HSE predicts that a complex of fluorine in an interstitial position and a nitrogen substitutional on oxygen (F_i–N_O) in InGaZnO4 (space group P2/m, no. 10) (an ordered alloy) (remark: N_O–F_i can rearrange into a lower defect; F_i can rearrange into a lower defect) has a pair binding energy (positive means attraction) for N_O (q = 0) + F_i (q = -1) → (N_O-F_i) (q = -1) of -0.05 eV and a pair binding energy (positive means attraction) for N_O (q = -1) + F_i (q = -1) → (N_O-F_i) (q = -2) of -0.43 eV. HSE gives a complex of hydrogen in an interstitial position and a hafnium vacancy (H_i–V_Hf) in monoclinic HfO2 (remark: v_Hf(-4) may not be converged) a pair binding energy (positive means attraction) for Fermi level in the middle of the gap of 2.64 eV. HSE gives a complex of an yttrium substitutional on hafnium and a magnesium substitutional on hafnium (YHf–MgHf) in HfZrO4 (space group Pc, no. 7) (an ordered alloy) (remark: Mg_Hf–Y_Hf(-3) can rearrange into a lower defect; Mg_Hf–Y_Hf can rearrange into a lower defect) a pair binding energy (positive means attraction) for Fermi level in the middle of the gap of -0.27 eV and a pair binding energy (positive means attraction) for Fermi level at the conduction band minimum of -0.27 eV. HSE gives a complex of an yttrium substitutional on tin and an indium substitutional on tin (YSn–InSn) in α-SnO a pair binding energy (positive means attraction) for Fermi level at the valence band maximum of 0.42 eV, a pair binding energy (positive means attraction) for Fermi level in the middle of the gap of 0.42 eV, a pair binding energy (positive means attraction) for Fermi level at the conduction band minimum of 0.42 eV and a pair binding energy (positive means attraction) for neutral pair from neutral constituents of 1.03 eV. PBE0 gives a complex of a gallium vacancy and a calcium substitutional on gallium (VGa–CaGa) in β-Ga2O3 (space group C2/m, no. 12) (remark: Ca_Ga–v_Ga can rearrange into a lower defect; v_Ga can rearrange into a lower defect) a pair binding energy (positive means attraction) for Ca_Ga (q = -1) + V_Ga (q = 0) → (Ca_Ga-V_Ga) (q = -1) of 1.29 eV. HSE predicts that a complex of chlorine in an interstitial position and carbon on a lattice site (Cl_i–C_Si) in diamond cubic Si (space group Fd-3m, no. 227) (remark: the host may rearrange around C_Si–Cl_i(0)) has a pair binding energy (positive means attraction) for C_Si (q = 0) + Cl_i (q = 0) → (C_Si-Cl_i) (q = 0) of 0.53 eV. HSE gives Cl on O's site next to Ga on Al's site in alpha-Al2O3 (space group R-3c) (remark: the host may rearrange around Cl_O(-1); some electrons of Ga_Al(-2) may be the host's own) a pair binding energy (positive means attraction) for Fermi level at the conduction band minimum of 1.28 eV. HSE predicts that a complex of a phosphorus substitutional on tellurium and an indium substitutional on cadmium (PTe–InCd) in cubic CdTe has a pair binding energy (positive means attraction) for Fermi level in the middle of the gap of 0.58 eV, a pair binding energy (positive means attraction) for Fermi level at the conduction band minimum of 0.58 eV and a pair binding energy (positive means attraction) for neutral pair from neutral constituents of 2.09 eV. PBE0 gives a complex of an aluminum vacancy and a carbon substitutional on nitrogen (VAl–CN) in 2H-AlN (remark: C_N–v_Al(+5) can rearrange into a lower defect; C_N–v_Al(+5) may not be converged; C_N–v_Al can rearrange into a lower defect; C_N(+4) may not be converged; v_Al can rearrange into a lower defect) a pair binding energy (positive means attraction) for C_N (q = +4) + V_Al (q = +1) → (C_N-V_Al) (q = +5) of 6.81 eV. PBE0 gives O on N's site next to a vacancy of Si in Si2N2O (space group Cmc21) (remark: O_N–v_Si(-3) may not be converged; O_N–v_Si can rearrange into a lower defect; v_Si(-4) may not be converged; v_Si can rearrange into a lower defect) a pair binding energy (positive means attraction) for O_N (q = +1) + V_Si (q = -4) → (O_N-V_Si) (q = -3) of 5.53 eV. HSE predicts that a complex of a silicon substitutional on gallium and a beryllium substitutional on gallium (SiGa–BeGa) in zinc blende GaAs has a pair binding energy (positive means attraction) for Fermi level at the valence band maximum of 0.28 eV, a pair binding energy (positive means attraction) for Fermi level in the middle of the gap of 0.28 eV, a pair binding energy (positive means attraction) for Fermi level at the conduction band minimum of 0.28 eV and a pair binding energy (positive means attraction) for neutral pair from neutral constituents of 1.63 eV. PBE0 gives a complex of a gallium substitutional on zinc and a copper substitutional on zinc (GaZn–CuZn) in B4 ZnO a pair binding energy (positive means attraction) for Cu_Zn (q = 0) + Ga_Zn (q = +1) → (Cu_Zn-Ga_Zn) (q = +1) of 0.08 eV.